DFT results

Ba(OH)Br·2H2O (P4/nmm) by r2SCAN+SOC → electronic band gap at the r2SCAN+SOC level 5.43 eV
TaNi4P2 (P42/mnm) by DFT (r2SCAN) → Ta 5d orbital occupancy per atom 4.3, Ta 5d-band center vs. E_F (occupied states) -3.13 eV, Ni 3d orbital occupancy per atom 8.8, Ni 3d-band center vs. E_F (occupied states) -2.43 eV, P 3p orbital occupancy per atom 3.8, P 3p-band center vs. E_F (occupied states) -5.97 eV
Ra3Cu2H8 (R-3m) by hybrid DFT (HSE06) → calculated electronic band gap 2.8 eV
Na3PaNp3S8 (R-3m) by DFT (r2SCAN) → valence-band hole effective mass within the ab plane 17 m_0
Sc5Ga2Sb2 (Cmce) by DFT (r2SCAN) → spontaneous magnetization 0.054 T, spin polarization of the density of states at the Fermi level 53 %
RbTiSbO4 (P21/m) by DFT (r2SCAN) → Sb 5p orbital occupancy per atom 1.5, occupied Sb 5p band center relative to the valence band maximum -3.41 eV, O 2p orbital occupancy per atom 5.0, occupied O 2p band center relative to the valence band maximum -2.47 eV
Na3Cr3SnO8 (R-3m) by r2SCAN+U → magnitude of m_s(Cr) with SOC 2.49 μB
Tl2LaPuS4 (P2/m) by r2SCAN+rVV10 → m_e* (DOS) 6.4 m_0, effective density of states in the conduction band at room temperature 4.1e+20 cm^-3, ΔE to next CB (same spin) 0.08 eV, m_h* 18 m_0, hole DOS mass m_dh 7.5 m_0, valence-band effective DOS at room temperature 5.2e+20 cm^-3
SrFeF4 (C2/c) by r2SCAN+U shifted to the HSE06 gap → zero-frequency electronic refractive index 1.50, ε_inf 2.24, refractive index at 589 nm 1.51, double refraction at long wavelengths 0.018, Δn at 589 nm 0.019, Abbe's number 76
Rh5Zn2InB2 (P4/mbm) by DFT (r2SCAN) → Rh 4d PDOS at E_F (states/eV/Rh atom) 0.35, Zn 3d PDOS at E_F (states/eV/Zn atom) 0.006, In 5s PDOS at E_F (states/eV/In atom) 0.019, In 5p PDOS at E_F (states/eV/In atom) 0.17, B 2p PDOS at E_F (states/eV/B atom) 0.13
TiMnFe2Ir2Al2 (C2) by DFT (r2SCAN) → calculated electronic band gap 0.0 eV
KAgClF (P63mc) by r2SCAN+SOC → spin-splitting energy ΔE (VB) 0.00 meV, conduction-band spin splitting 0.00 meV